Calculated properties

BaSi2-type strontium digermanide | DFT (r2SCAN) | modulus of elasticity in shear 22.2 GPa | elastic modulus 55.4 GPa | negative ratio of transverse to axial strain 0.25 | ρ 4.76 g cm⁻³ | hydrostatic bulk modulus 36.1 GPa | universal anisotropy index A^U 0.39
ZrNd2Se5 (Pnma) | DFT (r2SCAN) | modulus of elasticity in shear 37.0 GPa | elastic modulus 94.8 GPa | negative ratio of transverse to axial strain 0.28 | ρ 6.52 g cm⁻³ | hydrostatic bulk modulus 70.8 GPa | universal anisotropy index A^U 0.23
Cd2Si2AsP3 (C2) | DFT (r2SCAN) | modulus of elasticity in shear 40.4 GPa | elastic modulus 104 GPa | negative ratio of transverse to axial strain 0.28 | ρ 4.26 g cm⁻³ | hydrostatic bulk modulus 79.0 GPa | universal anisotropy index A^U 0.73
ZrHf2N4 (Cmcm) | DFT (r2SCAN) | modulus of elasticity in shear 139 GPa | elastic modulus 351 GPa | negative ratio of transverse to axial strain 0.26 | ρ 9.99 g cm⁻³ | hydrostatic bulk modulus 243 GPa | universal anisotropy index A^U 0.81
Ni3SrB (Imma) | DFT (r2SCAN) | modulus of elasticity in shear 50.5 GPa | elastic modulus 131 GPa | negative ratio of transverse to axial strain 0.29 | ρ 6.22 g cm⁻³ | hydrostatic bulk modulus 106 GPa | universal anisotropy index A^U 0.42
Eu4As2O (I4/mmm) | r2SCAN+rVV10 | modulus of elasticity in shear 36.2 GPa | elastic modulus 90.3 GPa | negative ratio of transverse to axial strain 0.25 | ρ 7.32 g cm⁻³ | hydrostatic bulk modulus 59.3 GPa | universal anisotropy index A^U 0.40
CsSmS2 (R-3m) | r2SCAN+rVV10 | modulus of elasticity in shear 27.1 GPa | elastic modulus 67.9 GPa | negative ratio of transverse to axial strain 0.25 | ρ 4.82 g cm⁻³ | hydrostatic bulk modulus 45.7 GPa | universal anisotropy index A^U 0.65
GaMnTi2 (P4/mmm) | DFT (r2SCAN) | modulus of elasticity in shear 83.4 GPa | elastic modulus 214 GPa | negative ratio of transverse to axial strain 0.28 | ρ 6.44 g cm⁻³ | hydrostatic bulk modulus 161 GPa | universal anisotropy index A^U 0.31
Sc6NbTe2 (P-62m) | DFT (r2SCAN) | modulus of elasticity in shear 36.4 GPa | elastic modulus 91.9 GPa | negative ratio of transverse to axial strain 0.26 | ρ 4.88 g cm⁻³ | hydrostatic bulk modulus 63.1 GPa | universal anisotropy index A^U 0.50
Cu4Ti3Si4 (Immm) | DFT (r2SCAN) | modulus of elasticity in shear 85.9 GPa | elastic modulus 217 GPa | negative ratio of transverse to axial strain 0.27 | ρ 5.69 g cm⁻³ | hydrostatic bulk modulus 155 GPa | universal anisotropy index A^U 0.17
Ga3CuAs2Se2 (P-4m2) | DFT (r2SCAN) | modulus of elasticity in shear 38.6 GPa | elastic modulus 97.9 GPa | negative ratio of transverse to axial strain 0.27 | ρ 5.40 g cm⁻³ | hydrostatic bulk modulus 70.6 GPa | universal anisotropy index A^U 0.54
CuNa2As (Cmcm) | DFT (r2SCAN) | modulus of elasticity in shear 21.1 GPa | elastic modulus 52.5 GPa | negative ratio of transverse to axial strain 0.24 | ρ 3.70 g cm⁻³ | hydrostatic bulk modulus 34.0 GPa | universal anisotropy index A^U 1.5